OH-terminated α-cristobalite SiO2(101) with 4.9 single Si-OH groups per nm², band of the Si-O stretch of O bonded to Hf and Si (mixed with the Hf-O stretch of O bonded to Hf and Si; one mode per cell) at the reacting site before the step Hf-O-H* + Zr(NMe2)4 → Hf-O-Zr(NMe2)3* + HNMe2 (earlier: HfCl4 binds at O-H and loses Cl as HCl, then H2O replaces the grafted group's Cl with OH, releasing HCl (three times)), cell area 1.6 nm² by rev-vdW-DF2 (remark: not checked against measurements) -> surface-normal component of the infrared intensity per cell 350 km/mol
β-phase Si3N4 (0001) surface with areal densities of 6.0 NH2/nm² and 6.0 NH/nm², band of the bend of CH bonded to two C and Ru (mixed with the wag of CH2 bonded to two C; the 2nd highest in wavenumber of 7 such; one mode per cell) at the reacting site after the step Ru(chd)(CO)3 → Ru(chd)(CO)2* + CO (chd = 1,3-cyclohexadiene), cell area 1.5 nm² by r²SCAN+rVV10 (remark: not checked against measurements; the product may have lower forms) -> surface-normal component of the infrared intensity per cell 0.0 km/mol